Calculated properties

Task: estimate the LAK on r2SCAN geometries result for an In atom (bonded to 5 O and 1 H; to 5 O without the defect; 1.94 Å from the defect) at interstitial H (charge -1; as H on metal; nearest metals Zn at 1.8 Å, In at 1.9 Å, Zn at 2.5 Å, Ga at 2.8 Å and In at 3.1 Å) in low-density a-InGaZnO₄ model with ρ = 5.53 g·cm⁻³ (remark: such values missed their lab check, which had only other elements; a learned potential made the glass; usually not the lowest form at this charge).
Answer: C_Q(¹¹⁵In) -183 MHz